{"compound": "BaCuLiSi", "space_group": "R3m, rhombohedral", "method": "vdW-DF", "average volume per atom [Å³ per atom]": 23.7}
{"compound": "AuIr₃", "space_group": "R3̄m, rhombohedral", "system": "(0001) biaxial strain, ε = +2%", "method": "r2SCAN meta-GGA", "average volume per atom [Å³ per atom]": 15.3}
{"compound": "Ti₂W", "space_group": "Cmcm, orthorhombic", "method": "HSEsol+SOC", "average volume per atom [Å³ per atom]": 16.0}
{"compound": "CuPtSb", "space_group": "F4̄3m, cubic", "method": "GGA-PBEsol", "average volume per atom [Å³ per atom]": 18.6}
{"compound": "In₃Pd₂", "space_group": "P3̄m1, trigonal", "system": "(0001) biaxial strain, ε = -2.4%", "method": "GGA-PBEsol", "average volume per atom [Å³ per atom]": 19.1}
{"compound": "Nb2AlC", "space_group": "R3m", "method": "GGA-PBEsol", "average volume per atom [Å³ per atom]": 14.3}
{"compound": "Mo₂TaTi", "space_group": "F4̄3m, cubic", "method": "r2SCAN meta-GGA", "average volume per atom [Å³ per atom]": 16.2}
{"compound": "BiCa₂Sb₂", "space_group": "Immm, orthorhombic", "system": "(100) biaxial strain, ε = -2.4%", "method": "PBEsol+D3(BJ)", "average volume per atom [Å³ per atom]": 27.3}